{"formula": "HfPtRhZn", "sg": "I-4m2", "case": "neutral platinum vacancy defect, 32-site supercell, all Δμ = 0 relative to the elemental phases", "xc": "PET-MAD-S 1.6 (machine-learned potential)", "defect formation energy [eV]": 3.1}
{"formula": "HfAuAl", "sg": "P31m", "case": "neutral Al-on-Hf antisite, 27-atom cell, from the pure elements", "xc": "PBEsol", "defect formation energy [eV]": 0.8}
{"formula": "RbSnCl3", "sg": "R-3", "case": "neutral Sn-on-Cl antisite, 30-atom cell, from the pure elements", "xc": "r2SCAN", "defect formation energy [eV]": 4.5}
{"formula": "Zr3Ti3Au2", "sg": "Pmm2", "case": "neutral Au vacancy (site 1 of 2), 32-atom cell, from the pure elements", "xc": "r2SCAN", "defect formation energy [eV]": 4.4}
{"formula": "Cd2MgS6Zn3", "sg": "P3m1", "case": "neutral cadmium vacancy defect (site 1 of 2), 48-site supercell, all Δμ = 0 relative to the elemental phases", "xc": "LDA", "remark": "doubtful: it includes the strain energy of another functional's geometry", "defect formation energy [eV]": 3.8}
{"formula": "ordered In0.5Ga0.5Se0.125Te0.875", "sg": "Pm", "case": "neutral gallium vacancy defect (site 1 of 4), 32-site supercell, all Δμ = 0 relative to the elemental phases", "xc": "r²SCAN+D3(BJ)", "defect formation energy [eV]": 1.8}
{"formula": "FeO4SnZn", "sg": "Imma", "case": "neutral hydrogen in an interstitial position, 28-site supercell, all Δμ = 0 relative to the elemental phases", "xc": "PBEsol", "defect formation energy [eV]": 0.7}
{"formula": "Ga4AlP3Sb2", "sg": "Cm", "case": "neutral P-on-Ga antisite (site 2 of 4), 30-atom cell, from the pure elements", "xc": "r2SCAN", "defect formation energy [eV]": 2.2}